Simulation summary

Formula & Case & Method & Remark & Result \\
\hline
tetragonal TiPbO$_3$ & Se substitutional on O (SeO), at the 1b Wyckoff position with 1 Ti nearest neighbours, average distance 1.76 Å & r2SCAN with HSE06 band edges & an unsure finite-size correction & E$_{ZPL}$ (electron capture, initial charge +6) 2.23 eV; lattice reorganization energy λ (e⁻ capture, initial q = +6) 0.47 eV; ⟨ħω⟩ (e⁻ capture, initial q = +6) 52 meV; lower-bound Huang-Rhys factor for capture of an electron by the defect with charge +6 8.9; classical electron capture barrier ΔE$_b$ (initial charge +6) 1.67 eV; 300 K emission peak width (FWHM) for capture of a CBM electron by the +6 charge state 0.42 eV \\
pseudomorphic Pt on clean cubic TaN(100) & - & r2SCAN+rVV10 & this method missed its lab check on wetting; includes a change of the substrate itself; a soft, vacancy-free slab, unlike the real crystal & layer 3 addition energy per atom, relative to the equilibrium bulk metal 0.21 eV \\
PbF$_2$(111) in the β phase & reaction Pb* + F* + H2(g) → PbH* + HF(g) at a top Pb atom (originally bonded to 7 F), surface unit cell of 1.35 nm² & rev-vdW-DF2//r2SCAN+rVV10 & not checked against measurements; may include a rearrangement of the surface & ligand uptake energy (negative = exothermic) 2.23 eV \\
AlN & Li–Hf complex (LiAl–HfAl), charge +1, spin 1, about Cs symmetry, nucleus: Al with 4 N at 1.87 to 1.89 Å, 1.89 Å from the atom with the most spin, mean of 2 alike, the lower in isotropic coupling's size of 2 such & DD-PBE0 on HSE06 geometries & - & ²⁷Al quadrupolar coupling constant 3.89 MHz; Voronoi spin population of the atom -0.002 electrons \\